[r²SCAN+rVV10 shifted to the HSE06 gap] YPm3Cs4S8 (#166) (remark: 4f levels left out): onset of direct absorption at 1 per μm = 3.41 eV, theoretical onset above band gap = 0.42 eV, onset of direct absorption at 10 per μm = 3.61 eV, direct absorption at 589 nm = 0.00 per μm, efficiency of an ideal solar cell 0.5 μm thick by direct absorption = 1.6 %
[r²SCAN shifted to the HSE06 gap] VBaTeO6 (#163): onset of direct absorption at 1 per μm = 3.20 eV, theoretical onset above band gap = 0.03 eV, onset of direct absorption at 10 per μm = 4.47 eV, direct absorption at 589 nm = 0.00 per μm, efficiency of an ideal solar cell 0.5 μm thick by direct absorption = 2.2 %
[r²SCAN shifted to the HSE06 gap] Be3ZnO4 (#121): onset of direct absorption at 1 per μm = 6.39 eV, theoretical onset above band gap = 0.02 eV, onset of direct absorption at 10 per μm = 7.04 eV, direct absorption at 589 nm = 0.00 per μm, efficiency of an ideal solar cell 0.5 μm thick by direct absorption = 0.0 %
[r²SCAN shifted to the HSE06 gap] MgZn4S5 (P3m1): onset of direct absorption at 1 per μm = 3.52 eV, theoretical onset above band gap = 0.07 eV, onset of direct absorption at 10 per μm = 4.79 eV, direct absorption at 589 nm = 0.00 per μm, efficiency of an ideal solar cell 0.5 μm thick by direct absorption = 1.2 %
[r²SCAN shifted to the HSE06 gap] Zr2P2O12S (#9): onset of direct absorption at 1 per μm = 6.23 eV, theoretical onset above band gap = 0.06 eV, onset of direct absorption at 10 per μm = 6.48 eV, direct absorption at 589 nm = 0.00 per μm, efficiency of an ideal solar cell 0.5 μm thick by direct absorption = 0.0 %
[r²SCAN+U shifted to the HSE06 gap] AgCr(SO4)2 (C2/m): onset of direct absorption at 1 per μm = 4.20 eV, theoretical onset above band gap = 0.01 eV, onset of direct absorption at 10 per μm = 4.24 eV, direct absorption at 589 nm = 0.00 per μm, efficiency of an ideal solar cell 0.5 μm thick by direct absorption = 0.0 %
[r²SCAN+U+rVV10 shifted to the HSE06 gap] CoTlNaCl4 (#11): onset of direct absorption at 1 per μm = 4.46 eV, theoretical onset above band gap = 0.11 eV, onset of direct absorption at 10 per μm = 5.51 eV, direct absorption at 589 nm = 0.00 per μm, efficiency of an ideal solar cell 0.5 μm thick by direct absorption = 0.0 %
[r²SCAN shifted to the HSE06 gap+SOC] PtKCsF6 (#163): onset of direct absorption at 1 per μm = 7.28 eV, theoretical onset above band gap = 2.45 eV, onset of direct absorption at 10 per μm = 7.68 eV, direct absorption at 589 nm = 0.00 per μm, efficiency of an ideal solar cell 0.5 μm thick by direct absorption = 0.0 %